crystal & symmetry & case & theory & result \\
\hline
Rb$_{2}$MnI$_{4}$ & I4/mmm & biaxially strained by -2.25% in the (001) plane & HSE06 & (001) out-of-plane strain 1.667 % \\
TlCl2Br & Cm & - & rVV10 & conduction-band effective mass 0.36 m_e \\